Calculated properties

Crystal & Symmetry & System & Method & Calculated VBM–CBM gap [eV] \\
\hline
SnPbSTe & No. 160 & (11-20)-oriented surface, 6.5 Å thick film & HSE06 & 0.69 \\
TiGe2O6 & No. 5 & - & optB88-vdW & 3.96 \\